ZrW (space group Cmmm, No. 65) (lattice parameters set to ZrTa values) was studied in DFT-PBEsol, where its polycrystalline shear wave velocity equals 1.821 km s⁻¹ and its Debye temperature Θ_D from the average sound velocity equals 227.1 K. Within DFT-PBEsol, wurtzite AlSb is found to have a polycrystalline shear wave velocity of 2.588 km s⁻¹ and a Debye temperature Θ_D from the average sound velocity of 278.8 K. Experiment gives AlSb (F-43m) a transverse speed of sound of 2.84 km/s. Experiment gives AlSb (zincblende, F-43m) a Debye temperature of 292 K (300 K). Within DFT (LDA), Ge2Si (space group Pmn21, No. 31) is found to have a polycrystalline shear wave velocity of 3.545 km s⁻¹ and a Debye temperature Θ_D from the average sound velocity of 420.8 K. Within DFT-PBE, TiSi3O8 (space group P2/m, No. 10) is found to have a polycrystalline shear wave velocity of 6.385 km s⁻¹ and a Debye temperature Θ_D from the average sound velocity of 1024 K. SrZrO3 (space group P4/mbm, No. 127) was studied in DFT-r2SCAN, where its polycrystalline shear wave velocity equals 4.274 km s⁻¹ and its Debye temperature Θ_D from the average sound velocity equals 585.6 K. ordered Si0.5Ge0.5 (space group Imm2, No. 44) was studied in DFT-PBEsol, where its polycrystalline shear wave velocity equals 3.798 km s⁻¹ and its Debye temperature Θ_D from the average sound velocity equals 451.4 K. Al2O3 (space group R3m) was studied in DFT-PBEsol, where its polycrystalline shear wave velocity equals 5.483 km s⁻¹ and its Debye temperature Θ_D from the average sound velocity equals 870.9 K. In experiments on Al2O3 (R-3c), the transverse speed of sound is 6360 m/s, or 6.36 km/s (ceramic, sample density 3.80 g/cm3). In experiments on Al2O3 (phase not stated), the Debye temperature is 923 K. TiSi (space group Cmmm, No. 65) was studied in DFT (LDA), where its polycrystalline shear wave velocity equals 3.738 km s⁻¹ and its Debye temperature Θ_D from the average sound velocity equals 519.4 K. Within DFT-PBE, InAl5P6 (space group P31m) is found to have a polycrystalline shear wave velocity of 3.925 km s⁻¹ and a Debye temperature Θ_D from the average sound velocity of 466.5 K. ordered In0.5Al0.5Sb (space group P3m1, No. 156) was studied in DFT (LDA), where its polycrystalline shear wave velocity equals 2.259 km s⁻¹ and its Debye temperature Θ_D from the average sound velocity equals 238.7 K. NbPtNi (space group Imm2, No. 44) was studied in DFT (LDA), where its polycrystalline shear wave velocity equals 2.580 km s⁻¹ and its Debye temperature Θ_D from the average sound velocity equals 359.0 K. Within DFT-PBE, Nb2S5 (space group I4/mmm, No. 139) is found to have a polycrystalline shear wave velocity of 2.733 km s⁻¹ and a Debye temperature Θ_D from the average sound velocity of 280.9 K. CsRbNaScF6 (space group P42/mmc, No. 131) was studied in PET-MAD-S 1.6 (machine-learned potential), where its polycrystalline shear wave velocity equals 2.399 km s⁻¹ and its Debye temperature Θ_D from the average sound velocity equals 312.7 K. Within DFT-PBEsol, ZrGeO4 (space group Cmmm, No. 65) is found to have a polycrystalline shear wave velocity of 4.348 km s⁻¹ and a Debye temperature Θ_D from the average sound velocity of 646.5 K. Within MACE-MPA-0 (machine-learned potential), PbCd2S3 (space group Cc) (Cc order) is found to have a polycrystalline shear wave velocity of 1.048 km s⁻¹ and a Debye temperature Θ_D from the average sound velocity of 115.4 K. Within DFT-PBEsol, ordered InSe0.25S0.75 (space group Pm, No. 6) is found to have a polycrystalline shear wave velocity of 1.899 km s⁻¹ and a Debye temperature Θ_D from the average sound velocity of 218.2 K.